AgMgY (P-62m), r2SCAN-relaxed structure; r²SCAN; ⟨v_F⟩ 4.48 ×10⁵ m/s
Sr2GeN2 (Cmce), r2SCAN structure, axes a < b < c; r²SCAN (remark: its Fermi surface is small, so slight doping could change this greatly); ⟨v_F⟩ 3.16 ×10⁵ m/s
In9La11Ni4 (Cmmm), structure optimized with r2SCAN, axes chosen so that b > a > c; r²SCAN; ⟨v_F⟩ 3.23 ×10⁵ m/s
MoZn7 (Fm-3m), r2SCAN structure; r²SCAN; ⟨v_F⟩ 6.54 ×10⁵ m/s
Ag2Ge2Sr (I4/mmm), r2SCAN-relaxed structure; LAK; ⟨v_F⟩ 9.10 ×10⁵ m/s
Lu2ReC2 (Pnma), r2SCAN structure, axes b < a < c; LAK; ⟨v_F⟩ 4.38 ×10⁵ m/s
ClGa4La3 (I4/mcm), r2SCAN-relaxed structure; PBEsol; ⟨v_F⟩ 4.27 ×10⁵ m/s
In2PdSr (Cmcm), geometry optimized at the r²SCAN level, axis convention a < c < b; HSE06; ⟨v_F⟩ 8.15 ×10⁵ m/s
β-ditantalum hydride (C222), r2SCAN-relaxed structure, a < b < c; HSE06; ⟨v_F⟩ 7.53 ×10⁵ m/s
B3BrLa2 (P-6m2), r2SCAN-relaxed structure; PBEsol; ⟨v_F⟩ 2.37 ×10⁵ m/s
NaCl-type yttrium monoselenide, r2SCAN-relaxed structure; r²SCAN (remark: the lattice has imaginary phonons at 295 K in one or more functionals); ⟨v_F⟩ 9.14 ×10⁵ m/s
Lu5Si3 (P63/mcm), r2SCAN-relaxed structure; LAK; ⟨v_F⟩ 3.30 ×10⁵ m/s
Al3LuNi2 (P6/mmm), r2SCAN-relaxed structure; r2SCAN with spin–orbit coupling; ⟨v_F⟩ 5.71 ×10⁵ m/s
La3Pt2 (R-3), r2SCAN-relaxed structure; LAK; ⟨v_F⟩ 2.58 ×10⁵ m/s
B2Lu3Ni7 (P63/mmc), r2SCAN-relaxed structure; LAK; ⟨v_F⟩ 3.38 ×10⁵ m/s
HfSn2 (P6222), r2SCAN-relaxed structure; r2SCAN with spin–orbit coupling; ⟨v_F⟩ 7.10 ×10⁵ m/s
HfSb (Cmcm), r2SCAN structure, axes a < b < c; r²SCAN; ⟨v_F⟩ 2.96 ×10⁵ m/s
D024 HfPd3 (P63/mmc), r2SCAN-relaxed structure; PBEsol; ⟨v_F⟩ 5.93 ×10⁵ m/s
skutterudite LaP12Ru4, r2SCAN-relaxed structure; HSE06; ⟨v_F⟩ 2.92 ×10⁵ m/s
La5Ru2 (C2/c), structure optimized with r2SCAN, axes chosen so that a > c > b; LAK; ⟨v_F⟩ 2.30 ×10⁵ m/s
Zr3Ga5 (Cmcm), r2SCAN structure, axes b < a < c; LAK; ⟨v_F⟩ 4.85 ×10⁵ m/s
L21 InPt2Sc, r2SCAN-relaxed structure; HSE06 (remark: the lattice has imaginary phonons at 295 K in one or more functionals); ⟨v_F⟩ 9.73 ×10⁵ m/s
α-ThSi2-type calcium disilicide, r2SCAN-relaxed structure; HSE06; ⟨v_F⟩ 8.45 ×10⁵ m/s
Al2Ca3Ge2 (Immm), r2SCAN-relaxed structure, a < b < c; r²SCAN; ⟨v_F⟩ 5.33 ×10⁵ m/s
Bi4I (C2/m), structure optimized with r2SCAN, axes chosen so that a > c > b; r2SCAN with spin–orbit coupling (remark: without dispersion, so weakly bound layers or chains may lie too far apart); ⟨v_F⟩ 4.18 ×10⁵ m/s
AlYZn (P63/mmc), r2SCAN-relaxed structure; r²SCAN; ⟨v_F⟩ 5.67 ×10⁵ m/s
BaPdSi (P213), r2SCAN-relaxed structure; PBEsol; ⟨v_F⟩ 4.37 ×10⁵ m/s
CsCl-type IrSc, r2SCAN-relaxed structure; HSE06; ⟨v_F⟩ 7.96 ×10⁵ m/s
pyrite-type copper diselenide, r2SCAN-relaxed structure; r²SCAN; ⟨v_F⟩ 4.46 ×10⁵ m/s
BaZn2 (C2/c), r2SCAN structure, axes c < b < a; r2SCAN with spin–orbit coupling (remark: in the main functional it relaxed into a higher symmetry); ⟨v_F⟩ 5.54 ×10⁵ m/s
CdGe2Y2 (P4/mbm), r2SCAN-relaxed structure; r²SCAN; ⟨v_F⟩ 5.39 ×10⁵ m/s
BaMgSi (P4/nmm), r2SCAN-relaxed structure; r²SCAN (remark: its Fermi surface is small, so slight doping could change this greatly); ⟨v_F⟩ 4.53 ×10⁵ m/s